- zinc-blende AsGa, arsenic–gallium complex (AsGa–GaAs), charge -1, spin 1/2, about C3v symmetry, nucleus: As with 4 Ga at 2.45 to 2.46 Å, 3.93 Å from the atom with the most spin, mean of 6 alike: HSE06 (remark: this charge is never the stable one) net spin within the atom's Voronoi cell 0.014 electrons, s contribution to the site's PAW-sphere spin magnetisation 0.003 electrons, p-orbital spin population in the atom's PAW sphere 0.004 electrons
- 4H-SiC (P63mc), interstitial Au, 4H polytype, charge 0, spin 1/2, about C1 symmetry, nucleus: Si with 4 C at 1.81 to 1.90 Å, 2.69 Å from the atom with the most spin: r²SCAN on HSE06 geometries (remark: this charge is never the stable one) net spin within the atom's Voronoi cell 0.041 electrons
- cubic O3Y2, germanium–oxygen complex (Ge(Y)–O(i)), charge +2, spin 1/2, on the Y site with 6 O at a mean 2.28 Å, about C1 symmetry, nucleus: Y with 6 O at 2.21 to 2.41 Å, 2.33 Å from the atom with the most spin: DD-PBE0 on HSE06 geometries net spin within the atom's Voronoi cell -0.006 electrons
- alpha-Al2O3 (R-3c), C on Al's site next to F on O's site, charge +3, spin 1/2, about C1 symmetry, nucleus: F with 2 Al at 1.86 to 1.87 Å, part of the defect, 2.78 Å from the atom with the most spin: PBEsol on HSE06 geometries net spin within the atom's Voronoi cell 0.000 electrons
- hexagonal La2O3, bismuth dopant on a lanthanum site (BiLa), charge +1, spin 1/2, about C3v symmetry, nucleus: La with 7 O at 2.37 to 2.77 Å, 4.67 Å from the atom with the most spin, mean of 3 alike: HSE06 (remark: this charge is never the stable one) net spin within the atom's Voronoi cell 0.000 electrons
- monoclinic HfO2 (P21/c), Ba on Hf's site next to Ta on Hf's site, charge -2, spin 1/2, about C1 symmetry, nucleus: Hf with 7 O at 2.04 to 2.23 Å, 3.38 Å from the atom with the most spin: HSE06 net spin within the atom's Voronoi cell 0.007 electrons, s contribution to the site's PAW-sphere spin magnetisation 0.001 electrons, integrated d spin density inside the atomic PAW sphere 0.006 electrons
- diamond-cubic Ge (No. 227), substitutional cadmium (CdGe), at the measured lattice, charge 0, spin 1, about C3v symmetry, nucleus: Ge with 3 Ge at 2.43 Å and 1 Cd at 2.51 Å, 4.17 Å from the atom with the most spin: HSE06 (remark: probably depends on the cell's size; sensitive to the k-mesh) net spin within the atom's Voronoi cell 0.007 electrons, s contribution to the site's PAW-sphere spin magnetisation -0.002 electrons, p-orbital spin population in the atom's PAW sphere 0.001 electrons, integrated d spin density inside the atomic PAW sphere 0.003 electrons
- baddeleyite (O2Zr), gold dopant on a zirconium site (AuZr), charge +2, spin 1/2, about C1 symmetry, nucleus: Au with 6 O at 1.96 to 2.07 Å, part of the defect, 2.89 Å from the atom with the most spin: PBEsol on HSE06 geometries net spin within the atom's Voronoi cell -0.004 electrons